DFT results

According to DFT-r2SCAN, PbVO2(PO4) (P2_1/c) has an E_hull of 0.0 meV/atom, an atomisation energy per atom of 5.39 eV/atom, a mass density of 5.49 g/cm^3 and an E_form (SOC) of -2.245 eV/atom. According to DFT-r2SCAN, Y2Pd3AgGa4 (P-4m2) has a V/N of 18.6 Å^3/atom.